Calculated properties

Crystal	Space group	Case	Functional	Remark	Result
Cs3TeO4H	P-43m	-	DFT-PBEsol	-	lowest q = 0 optical phonon frequency ν_opt (minus sign if imaginary) 35.72 cm-1; Δn (ne − no) 0.000
magnesium titanate (MgTiO3)	Pnma	keeping the MgSiO3 lattice	rigid-ion Morse (force field)	-	lowest q = 0 optical phonon frequency ν_opt (minus sign if imaginary) 125.9 cm-1
LaNiO2	P4/mmm	-	DFT (r2SCAN)	doubtful	lowest q = 0 optical phonon frequency ν_opt (minus sign if imaginary) 73.78 cm-1
AgZn2BO4	I-42m	-	DFT (r2SCAN)	-	lowest q = 0 optical phonon frequency ν_opt (minus sign if imaginary) 83.36 cm-1
Ba2AgO3 (barium silver oxide)	Immm	-	MACE-MPA-0 (machine-learned potential)	-	lowest q = 0 optical phonon frequency ν_opt (minus sign if imaginary) 76.85 cm-1
MoCoAl2	P4/mmm	-	HISS	not the ground state; doubtful	lowest q = 0 optical phonon frequency ν_opt (minus sign if imaginary) 122.7 cm-1
germanium disulfide (GeS2)	I-42d	+2.4% axial strain in the [110] direction	DFT-PBEsol	-	lowest q = 0 optical phonon frequency ν_opt (minus sign if imaginary) 86.55 cm-1
Mo-Co compound MoCo5	Cmmm	keeping the MoPd5 lattice	DFT-PBEsol	doubtful	lowest q = 0 optical phonon frequency ν_opt (minus sign if imaginary) -81.39 cm-1